First-principles data

bare Mo(110) slab, surface Mo atom (bonded to 10 Mo, and to C and Si of the adsorbate; 0.2 Å above the adsorbate-free surface's top heavy atom; one of 2 alike) beside reacted SiMe3F (split into C2H6FSi (on Mo) and CH3 (on Mo)), coverage 0.89 per nm² / RPBE ΔSCF on r2SCAN+rVV10 geometries (remark: its lab check passed, but had no case like this; other products may be lower) / EB(Mo 3d5/2) (EF = 0, calibrated to one experimental line) 227.80 eV / Mo 3d5/2 core-level shift with respect to the substrate line -0.10 eV